Calculated properties

When Cu6GaPb in Pmm2 is calculated with DFT-PBEsol, the density is 10.10 g/cm³, the mean distance to the nearest neighbour is 2.545 Å, the lattice constant a is 4.189 Å, the lattice constant b is 5.624 Å, the lattice constant c is 4.592 Å and the mean distance from the Pb site to its 12 nearest neighbours is 2.771 Å.
When bismuth disulfide (BiS2) in C2/m, #12 is calculated with HSE06@PBE, the theoretical smallest direct gap is 1.862 eV.